Computed values

Formula; System; Functional; Remark; Result
Co/Si-terminated CoSi(100) with one Co atom 4.3 Å below the surface replaced by Sn; -; rev-vdW-DF2; "this method missed its lab check on pure metals; the clean slab may be magnetic"; substitution energy (Sn taken from solid α-Sn, Co returned to ferromagnetic solid Co) 4.74 eV
Br replacing one Si atom in the outermost atomic layer of the Si-terminated (112) surface of tetragonal MoSi2; Br does not stay on-site when relaxed; rev-vdW-DF2; "this method missed its lab check on pure metals; metastable, as the impurity lies lower away from the site"; "ΔE for host + HBr(g) → host with Br replacing one Si + ½ H2(g) + Si(s) -0.52 eV; energy of the impurity at this site relative to the same kind of site 4.4 Å deep (negative means more stable here) -4.01 eV"
IrAl(110) slab with one Ru atom substituted at the Ir site 4.4 Å below its Al/Ir-terminated surface; -; rev-vdW-DF2; this method missed its lab check on pure metals; substitution energy of Ru for Ir relative to bulk Ru and bulk Ir 0.16 eV
Ni/Si-terminated NiSi(111) with one Ni atom 0.5 Å below the surface replaced by Ti; indexed with b < a < c, Ti off-site after relaxation; r2SCAN+rVV10 on rescaled rev-vdW-DF2 geometries; "the same calculation in rev-vdW-DF2 missed its lab check on pure metals; a host atom moved far off its site; metastable, as a structure with a displaced host atom lies lower"; "energy to replace one nickel atom with titanium, using solid titanium and ferromagnetic solid nickel as reservoirs 0.11 eV; energy of the impurity at this site relative to the same kind of site 4.0 Å deep (negative means more stable here) -1.17 eV"